First-principles data

formula	symmetry	functional	{0001} Wulff area fraction [%]
NiAs-type IrSb	-	r2SCAN meta-GGA	0.0
KZn2F6	P-31m	r2SCAN meta-GGA	3.7
Tm6NiTe2	P-62m	r2SCAN meta-GGA	3
Ca5Mg	P-62m	r2SCAN meta-GGA	12.7
Ti3InC2 MAX phase	-	r2SCAN meta-GGA	29.6
cesium antimony bromide	P-3m1	r2SCAN+rVV10	30.3
Mg5Pd	P-62m	r2SCAN meta-GGA	8.6
AuZn5	P-62m	r2SCAN meta-GGA	25.4
Hf3Te4	P6_3/m	r2SCAN+rVV10	0.0
DyZn5	P6/mmm	r2SCAN+rVV10	8.8
Th2CH2	P-3m1	r2SCAN meta-GGA	33.1
ordered Sc1.5Ga0.5N	P6_3/mmc	r2SCAN meta-GGA	6.7